formula; case; functional; remark; bond length Cl-Al [Å]; height above the adsorbate-free surface's top heavy atom [Å]
(010) β-Ga₂O₃ hydroxylated to 5.8 bridging and 5.8 terminal OH/nm²; "Cl atom (in AlCl2; bonded to Al) of the adsorbed product of the step O-H* + AlCl3 → O-AlCl2* + HCl, adsorption density 0.73 nm⁻²"; r2SCAN+rVV10; the product may have lower forms; 2.20; 2.1